DFT results

Compound  Space group  System  Functional  Remark  Result
CaMg5Se6  C2/m  -0.5% (100) biaxial strain  TASK  -  theoretical smallest valence-to-conduction band gap at the same k-point 4.779 eV
InGa4N2As3  R3m  at 1.5 GPa  r2SCAN  without LO-TO splitting  highest phonon wavenumber at q = 0 (without LO–TO splitting) 624 cm^-1
GaAl4N2P3  I-4m2  -  r2SCAN  -  ΔEf -0.77 eV atom⁻¹
zirconium(IV) oxide  P42/nmc  +2% (100) biaxial strain  PBEsol  -  energy difference ΔE with respect to the unstrained lattice 7.099 meV per atom; mean in-plane normal stress in the tension-positive convention 5.184 GPa
TaZnAl2  I-4m2  -  PBEsol  -  stiffness matrix element C13 70.00 GPa; stiffness matrix element C33 245.7 GPa; stiffness matrix element C44 101.6 GPa; isotropic Poisson ratio (VRH) 0.233; longitudinal acoustic velocity (polycrystalline average) 5.597 km s⁻¹; aggregate shear-wave velocity VS 3.304 km s⁻¹
Pb4SnTe5  I4/mmm  -  HSE06  -  ΔEf -0.43 eV atom⁻¹
Sr2BiSbO6  R-3  at 2 GPa  SevenNet-0 (machine-learned potential)  -  mean atomic volume 15.0 Å3/atom
Zr2TiTe6  C2/m  -  BEEF-vdW  -  DOS near EF (about ±0.2 eV) 0.353 states/eV per atom
Zr2Sn  I4/mmm  -  HSE06  doubtful: it includes the strain energy of another functional's geometry  ΔEf -0.50 eV atom⁻¹
CaSc2Ir3  P4/mmm  -  HSE06  -  ΔEf -0.85 eV atom⁻¹
Ga7Sb5As2  R3m  at 2 GPa  HSE06  -  mean atomic volume 26.3 Å3/atom
Mn2FeAl  F-43m  -  HSE06  -  mean atomic volume 15.2 Å3/atom
Cs2SrCaBr6  Fm-3m  -  HSE06  -  theoretical Eg 5.45 eV
Ti2AlSn  I-4m2  -  PET-OMat-S (machine-learned potential)  -  ΔEf -0.35 eV atom⁻¹
Cs2Cd2SSe2  C2/m  +1% (100) biaxial strain  SevenNet-0+D3(BJ) (machine-learned potential)  -  mean atomic volume 33.8 Å3/atom
Zn2Hg4Se5Te  P3m1  -  HISS  -  mean atomic volume 27.7 Å3/atom